DFT results

| Formula | Case | Functional | Result |
|---|---|---|---|
| pre-reactive complex for the oxidative addition reaction Mo(C$_6$H$_6$)(CO)$_2$ + SiH$_2$Cl$_2$ → MoH(SiHCl$_2$)(C$_6$H$_6$)(CO)$_2$ in the gas phase | singlet spin state | ωB97X-D3(BJ) | length of the Si–H bond that is cleaved in the reaction 1.47 Å; Mayer bond order for the silicon–hydrogen bond that undergoes cleavage in the reaction 0.95; Mo-Si internuclear distance for the bond formed in going from reactants to products 3.36 Å; Mayer bond order of the Mo–Si bond formed in the reaction 0.08; Mo-H internuclear distance for the bond formed in going from reactants to products 3.49 Å; Mayer bond order of the Mo–H bond formed in the reaction 0.00 |
| intermediate in the aqueous cleavage of the Si-H bond of Si(SiH3)3-H (a cluster model of silicon) by HF | 2 further explicit waters, etchant at 1 mol/L, associative path; at this point: adduct | B3LYP-D4/C-PCM | distance between the central Si and the leaving H 1.506 Å; new-bond length d(Si–F) 1.781 Å; ∠(new ligand–central atom–leaving group) 89 deg |
| transition state in the aqueous oxidation of the Si-H bond of Si(OSiH3)3-H (a cluster model of silicon's native oxide) by Cl2 | 3 further explicit waters, etchant at 1 mol/L, one-step oxidation; at this point: Si-O forms, H-Cl forms, Si-H breaks, Cl-Cl breaks and H transfer | B3LYP-D4/C-PCM | distance between the central Si and the leaving H 1.474 Å; imaginary frequency magnitude 46 1/cm; forming Si–O bond distance 2.054 Å; angle between the incoming and leaving groups at the reaction center 80 deg |
| gas-phase ligand-exchange reaction SiH$_2$(CH$_3$)$_2$ + AlH$_3$ → SiH$_3$CH$_3$ + AlH$_2$(CH$_3$) | - | ωB97X-D3(BJ) | newly formed Si–H bond distance in product 1 1.49 Å; Mayer bond order (MBO) of the newly formed Si–H bond in the first product 0.95; net atomic charge of Si in the first product by Hirshfeld partitioning 0.31 e; Al–C internuclear separation for the new bond in the second-listed product 1.95 Å; Mayer bond index for the Al-C bond formed in the second product 1.07; Hirshfeld charge of the aluminum atom in the second product 0.52 e |
| first transition state in the aqueous cleavage of the Si-H bond of Si(SiH3)2(OH)-H (a cluster model of silicon) by OH⁻ with N(CH3)4⁺ | 3 further explicit waters, etchant at 1 mol/L, its parts already together, associative path; at this point: Si-O forms and H transfer | B3LYP-D4/C-PCM | distance between the central Si and the leaving H 1.478 Å; imaginary frequency magnitude 587 1/cm; forming Si–O bond distance 2.601 Å; angle between the incoming and leaving groups at the reaction center 73 deg |
| the reactant complex of the gas-phase oxidative addition MoCl4 + SiHCl3 → MoH(SiCl3)Cl4 | triplet | ωB97X-D3(BJ) | length of the Si–H bond that is cleaved in the reaction 1.46 Å; Mayer bond order for the silicon–hydrogen bond that undergoes cleavage in the reaction 0.94; Mo-Si internuclear distance for the bond formed in going from reactants to products 3.78 Å; Mayer bond order of the Mo–Si bond formed in the reaction 0.00; Mo-H internuclear distance for the bond formed in going from reactants to products 3.44 Å; Mayer bond order of the Mo–H bond formed in the reaction 0.00 |
| gas-phase abstraction SiH(N(CH3)2)3 + O → Si(N(CH3)2)3 + OH | - | ωB97X-D3(BJ) | distance between the Si and H atoms of the reacting bond in the first reactant 1.49 Å; Mayer bond order of the reacting Si-H bond in the first reactant 0.97; Hirshfeld stockholder charge of the first reactant's silicon atom 0.41 e |
| the second transition state in the aqueous cleavage of the Si-H bond of Si(SiH3)2(OH)-H (a cluster model of silicon) by HF with H3O⁺ | 3 further explicit waters, etchant at 1 mol/L, its parts already together, associative path; at this point: Si-H breaks and 2 H transfers | B3LYP-D4/C-PCM | distance between the central Si and the leaving H 1.744 Å; imaginary frequency magnitude 871 1/cm |
| transition state for the gas-phase silylation reaction SiH$_3$N(CH$_3$)$_2$ + Si$_2$Cl$_6$ → CH$_3$N(CH$_3$)SiH$_2$SiCl$_3$ + SiHCl$_3$ | singlet reaction channel | ωB97X-D3(BJ) | forming Si–H bond length 1.52 Å; Mayer bond order (MBO) of the Si–H bond being formed 0.63 |
| third transition state in the aqueous cleavage of the Si-H bond of Si-H at a corner of a ten-atom cage cut from silicon and capped with H, as on a (111) face (a cluster model of silicon) by OH⁻ with N(CH3)4⁺ | 3 further explicit waters, etchant at 1 mol/L, its parts already together, associative path; at this point: H transfer | B3LYP-D4/C-PCM | distance between the central Si and the leaving H 3.344 Å; imaginary frequency magnitude 773 1/cm |